Simulation summary

[HSE06 on r2SCAN geometries] non-crystalline InGaZnO4 formed by cooling at 270 kelvin per picosecond, Ga atom (neighbours O at 1.86, 1.87, 1.88 and 1.89 Å; nearest metal Ga at 3.10 Å; 4.35 Å from the defect) at an O vacancy with one H 3.7 Å away (charge 0; as H on metal; the missing O was bonded to 2 In and 1 Ga; the metals nearest to the vacant site are In at 2.0 Å, Zn at 2.2 Å, Zn at 2.6 Å, Zn at 2.7 Å and Ga at 2.9 Å) (remark: a learned potential made the glass; it may ionize in a larger cell): net s spin on the atom (in its PAW sphere) = 0.002 electrons, net p spin on the atom (in its PAW sphere) = 0.001 electrons, net d spin on the atom (in its PAW sphere) = 0.000 electrons
[HSE06 on r2SCAN geometries] a-In–Ga–Zn–O with cation ratio In:Ga:Zn = 1:4:1, Ga atom (neighbours O at 1.90, 1.92, 1.97 and 2.07 Å; nearest metal In at 3.11 Å; 1.79 Å from the defect) with the most spin in its sphere at an O vacancy (charge +1; the missing O was bonded to 3 Ga; nearest metals Ga at 1.8 Å, Ga at 2.1 Å, Ga at 3.0 Å, Zn at 3.1 Å and Ga at 3.5 Å) (remark: a learned potential made the glass; this form is never the stable one in HSE06): net s spin on the atom (in its PAW sphere) = 0.132 electrons, net p spin on the atom (in its PAW sphere) = 0.107 electrons, net d spin on the atom (in its PAW sphere) = 0.008 electrons
[HSE06 on r2SCAN geometries] non-crystalline Ga-Zn oxide of metal composition Ga:Zn = 2:1, Zn atom (neighbours O at 1.99, 2.02 and 2.04 Å; H at 1.71 Å; nearest metal Zn at 2.90 Å; 1.71 Å from the defect) at an O vacancy with one H 3.0 Å away (charge 0; as H on metal; the missing O was bonded to 2 Ga and 2 Zn; the metals nearest to the vacant site are Ga at 1.9 Å, Zn at 2.1 Å, Ga at 2.1 Å, Zn at 3.2 Å and Ga at 3.2 Å) (remark: a learned potential made the glass; this form is never the stable one in HSE06): net s spin on the atom (in its PAW sphere) = 0.011 electrons, net p spin on the atom (in its PAW sphere) = 0.011 electrons, net d spin on the atom (in its PAW sphere) = 0.004 electrons
[r²SCAN] a-In–Ga–Zn–O with cation ratio In:Ga:Zn = 1:3:6, O atom (neighbours Zn at 1.85 Å (which has 3 O), In at 2.07 Å (4 O), Zn at 2.16 Å (4 O), Zn at 2.18 Å (5 O); 3.18 Å from the defect) at an O vacancy holding one H (charge 0; as H on metal; the missing O was bonded to 2 Ga and 2 Zn; nearest metals Ga at 1.8 Å, Ga at 2.1 Å, Zn at 2.5 Å, Zn at 2.9 Å and Zn at 2.9 Å) (remark: a learned potential made the glass; this form is never the stable one in HSE06): net s spin on the atom (in its PAW sphere) = 0.005 electrons, net p spin on the atom (in its PAW sphere) = 0.076 electrons
[LAK on r2SCAN geometries] non-crystalline In-Ga oxide of metal composition In:Ga = 1:1, Ga atom (neighbours O at 1.84, 1.86 and 1.92 Å; H at 1.57 Å; nearest metal Ga at 3.25 Å; 1.57 Å from the defect) at an O vacancy holding one H (charge 0; as H on metal; the missing O was bonded to 3 In and 1 Ga; nearest metals Ga at 2.1 Å, In at 2.5 Å, In at 2.7 Å, In at 3.2 Å and In at 3.2 Å) (remark: a learned potential made the glass; this form is never the stable one in HSE06): net s spin on the atom (in its PAW sphere) = 0.007 electrons, net p spin on the atom (in its PAW sphere) = 0.011 electrons, net d spin on the atom (in its PAW sphere) = 0.001 electrons